Calculated properties

La3O3S (space group R-3); DFT (r2SCAN); bulk modulus: 90 GPa
BiInO4 (space group Cmmm, no. 65); DFT (r2SCAN); bulk modulus: 157 GPa
CuZn2TeO6 (space group Ibca, no. 73); r2SCAN+U; bulk modulus: 163 GPa
K4CdAs2 (space group R-3m); DFT (r2SCAN); bulk modulus: 16 GPa